Calculated properties

Calculations on the reaction Cl* + Hf(MeCp)2Me(OMe) → Me* + Hf(MeCp)2Cl(OMe) (Hf(MeCp)2Me(OMe) = methoxo(methyl)bis(methylcyclopentadienyl)hafnium) on chlorinated m-HfO₂(1̄11) (2.3 terminal Cl/nm², 6.9 bridging Cl/nm²) (cell footprint 1.31 nm²) with r²SCAN+rVV10 (remark: includes the strain of a crowded layer) yield a C–Hf bond length of the newly formed bond in the product of 2.25 Å.